Computed values

1. PdAgSn4 (P4/mmm): WC DOS within ~0.4 eV of E_F 0.469 states/eV per atom
2. La4Pd3O8 (I4/mmm), +1.6% biaxial strain in the (001) plane: TM DOS within ~0.4 eV of E_F 0.157 states/eV per atom